Calculated properties

Q: What does vdW-DF2 give for LiAlS$_{2}$ (R$\bar{3}$m, #166)?
A: The lowest optical phonon frequency at Γ (imaginary shown as negative) is -123.4 cm⁻¹.

Q: What does DFT-r2SCAN give for ordered Ta$_{1.5}$Nb$_{0.5}$W (P4/mmm, #123)?
A: The lowest optical phonon frequency at Γ (imaginary shown as negative) is 62.32 cm⁻¹.